According to r2SCAN+rVV10//rev-vdW-DF2, the elementary step Al(CH3)BrCl* → Al(CH3)Br* + Cl* at the Al/Sc-terminated (111) surface of Al3Sc (remark: the same calculation in rev-vdW-DF2 missed its lab check) has a forward barrier E_a,fwd, referenced to the adsorbed reactant of 0.19 eV and an apparent activation energy relative to the gas-phase reactant of -1.73 eV.
At the r2SCAN+rVV10//rev-vdW-DF2 level, the reaction SiHI3* → SiHI2* + I* on Si-terminated C49-TiSi2(021) (axes a < c < b) (remark: the same calculation in rev-vdW-DF2 missed its lab check; the saddle is mainly another motion than the bond's breaking) shows a forward barrier E_a,fwd, referenced to the adsorbed reactant of 0.12 eV and an apparent activation energy relative to the gas-phase reactant of -0.43 eV.
At the rev-vdW-DF2 level, MoOCl* → MoCl* + O* on Mo(110) (remark: this method missed its lab check) shows a forward barrier E_a,fwd, referenced to the adsorbed reactant of 0.50 eV.
At the RPBE//rev-vdW-DF2 level, the fragmentation of cyclo[C(CH2CH3)(SiI3)CHCHCHCH] into ethylcyclopentadienyl and SiI3 (all species adsorbed) on the (011) plane of IrSi (Si termination, axes ordered b < a < c) shows a forward barrier E_a,fwd, referenced to the adsorbed reactant of 1.22 eV and an apparent activation energy relative to the gas-phase reactant of 1.16 eV.
At the rev-vdW-DF2 level, the reaction CH2CHC* → CH2CC* + H* on Ir(211) (remark: this method missed its lab check) shows a forward barrier E_a,fwd, referenced to the adsorbed reactant of 0.42 eV.
According to RPBE//rev-vdW-DF2, C2H6* → 2 CH3* on Si-terminated CoSi2(111) (remark: only an estimate, as no saddle converged; the reactant is unbound in this method, so this means little) has a forward barrier E_a,fwd, referenced to the adsorbed reactant of 2.38 eV.
At the r2SCAN+rVV10//rev-vdW-DF2 level, decomposition of adsorbed Ti(HF)NF2 to adsorbed TiNF2 and adsorbed HF on N/Ti-terminated TiN(100) (remark: the same calculation in rev-vdW-DF2 missed its lab check; a bond is so stretched that an adsorbate may be little more than its pieces; freeing the products takes more than this barrier; a reactant or product has no intact minimum) shows a forward barrier E_a,fwd, referenced to the adsorbed reactant of 0.26 eV.
At the r2SCAN+rVV10//rev-vdW-DF2 level, the reaction Ru(EtCp)2* → Ru(EtCp)* + (EtCp)* on Ru(0001) precovered with 7.5 NH per nm² (1.59 nm² cell) (remark: the same calculation in rev-vdW-DF2 missed its lab check on clean surfaces' barriers; a lower path, on which other bonds change too, may exist; the path may rise further; only an estimate, as no saddle converged) shows a forward barrier E_a,fwd, referenced to the adsorbed reactant of 2.18 eV and an apparent activation energy relative to the gas-phase reactant of 0.85 eV.